We ran optB86b-vdW on a parallel bilayer of GaSe-type InS on SnSe2 in AbC BccB stacking (sites lettered from the bottom, anions in capitals, strained to a common lattice) (remark: not checked against measurements) and found that its electrostatic potential difference (vacuum above minus vacuum below) is 5.4 mV, its rigid-layer shear mode frequency is 14.5 cm-1 and its rigid-layer breathing mode frequency is 27.1 cm-1.
When a bilayer of α-In2Se3-type Al2Te3 (fourfold side down) in AbBcA AbBcA stacking (bottom-up stacking notation, uppercase anions) is calculated with rev-vdW-DF2 (remark: not checked against measurements; rough, as the gap is nearly or fully closed), the electrostatic potential difference (vacuum above minus vacuum below) is -2069.4 mV.
When a bilayer of GaSe-type Ga2SeTe (Se-Ga-Ga-Te from the bottom) on ZrSe2 midway between AbC AbbA and AbC BccB stacking (registry given bottom first, anions in caps, strained to a shared lattice constant a) is calculated with HSE06-D3(BJ) on r2SCAN+rVV10 geometries (remark: not checked against measurements), the electrostatic potential difference (vacuum above minus vacuum below) is 346.5 mV.
We ran rev-vdW-DF2 on a bilayer of boron phosphide on WSSe (Se-W-S from the bottom) midway between AbA Bc and AbA Ca stacking (sites lettered from the bottom, anions in capitals, strained to a common lattice) (remark: not checked against measurements) and found that its electrostatic potential difference (vacuum above minus vacuum below) is -558.4 mV.
When SnSSe (Se-Sn-S from the top) on SnS2 in the AbC CbA stacking (registry given bottom first, anions in caps, strained to a shared lattice constant a) is calculated with optB86b-vdW (remark: not checked against measurements), the electrostatic potential difference (vacuum above minus vacuum below) is 325.4 mV.
We ran optB86b-vdW on a bilayer of GaSe-type Ga2SSe (Se-Ga-Ga-S from the bottom) on HfS2 midway between AbC AbbA and AbC BccB stacking (sites lettered from the bottom, anions in capitals, strained to a common lattice) (remark: not checked against measurements) and found that its electrostatic potential difference (vacuum above minus vacuum below) is -192.2 mV.
When the AbC AbC-stacked PtSSe/PtS2 heterobilayer with PtSSe on top, ordered Se-Pt-S from the bottom (registry given bottom first, anions in caps, strained to a shared lattice constant a) is calculated with HSE06-D3(BJ) on r2SCAN+rVV10 geometries (remark: not checked against measurements), the electrostatic potential difference (vacuum above minus vacuum below) is -646.7 mV.
When bilayer CdI2 stacked AbC AcB with one layer rotated in plane by 180° (bottom-up stacking notation, uppercase anions) is calculated with r2SCAN+rVV10 (remark: not checked against measurements), the electrostatic potential difference (vacuum above minus vacuum below) is 2.2 mV, the site-averaged interlayer electrostatic potential difference φ_upper − φ_lower is 3.3 mV and the electron transfer between the layers (positive when the upper layer gains electrons) is -0.10 ×10¹² cm⁻².